When MgZn4CuO6 in P3m1 (on the lattice of MgZn4CdO6) is calculated with RPBE, the net magnetic moment μ is 0.05 μB per atom.